the C-doped Cu Σ11(113) GB (interstitial site 1 plus loose substitutional site) was studied in PET-MAD (a learned potential), where its average segregation energy per defect equals -1.09 eV, its boundary energy γ equals -2.95 J/m^2 and its GB expansion eGB equals 1.38 Å. the B-doped Ru (10-11) GB (interstitial site 1) was studied in PET-MAD (a learned potential, grain ang: 20, relaxed ang: 14), where its average segregation energy per defect equals -1.12 eV, its boundary energy γ equals -0.967 J/m^2 and its GB expansion eGB equals 0.501 Å. Within PET-MAD (a learned potential), the second configuration of a (10-13) grain boundary in ruthenium with a solute S atom occupying the compressed lattice site is found to have an average segregation energy per defect of -1.15 eV, a boundary energy γ of 0.0913 J/m^2 and a GB expansion eGB of 0.625 Å. Mo Σ11(113) with C_i at GB site 1 was studied in PET-MAD (a learned potential), where its average segregation energy per defect equals -2.41 eV and its GB expansion eGB equals 0.277 Å. a Σ27(115) grain boundary in Ir with S at interstitial site 1 was studied in PET-MAD (a learned potential), where its average segregation energy per defect equals -2.11 eV and its GB expansion eGB equals 0.670 Å. the Σ7(123) grain boundary of W with one F atom added in cavity no. 1 was studied in LDA (VASP, on a learned potential's structure), where its average segregation energy per defect equals -3.03 eV. Within r2SCAN (VASP, on a learned potential's structure, coarse mesh), a (20-21) GB in Ru with S occupying interstitial site 1 and O substituting for Ru at the expanded site is found to have an average segregation energy per defect of -1.58 eV and a boundary energy γ of -1.12 J/m^2. a Σ13(510) grain boundary in molybdenum with boron segregated to interstitial site 1 was studied in PET-MAD (a learned potential), where its average segregation energy per defect equals -3.47 eV, its boundary energy γ equals -0.508 J/m^2 and its GB expansion eGB equals 0.304 Å.